ωB97M-V//ωB97X-D3(BJ) gives the O⁻ + FeCl$_2$⁺ ion-pair channel of gas-phase FeOCl$_2$ under electron impact (remark: not checked against measurements; unsure, as CCSD(T) disagrees) a 0 K thermochemical limit for the reaction of 10.71 eV.